Computed values

NaI [Fm-3m] was studied in GW (G0W0@LDA), where its theoretical smallest direct gap equals 5.641 eV. Experiment gives it a band gap of 5.9 eV (rock salt, mostly low-temperature values).

Within RPBE, rock-salt magnesium sulphide (-1% equibiaxial strain in (001)) is found to have a theoretical smallest direct gap of 3.631 eV.

Within RPBE, B3 aluminium phosphide is found to have a theoretical smallest direct gap of 3.079 eV. In experiments on it, the smallest direct gap is 3.63 eV (zincblende, 4 K, optical).

Within DFT-LDA, GaBAs2 [I-42d] is found to have a theoretical smallest direct gap of 0.976 eV.

Within GGA-PBEsol, zinc-blende GaAs [F-43m] (-3% biaxial strain in the (111) plane) is found to have a theoretical smallest direct gap of 0.541 eV. Experiment gives unstrained GaAs (cubic, F-43m) a band gap of 1.42 eV (direct).

BAlP2 [P-4m2] was studied in GW (G0W0@PBE), where its theoretical smallest direct gap equals 1.471 eV.

Within PW91, spinel zinc gallate is found to have a theoretical smallest direct gap of 2.779 eV.

rock-salt barium telluride [Fm-3m] was studied in HSEsol, where its theoretical smallest direct gap equals 2.603 eV.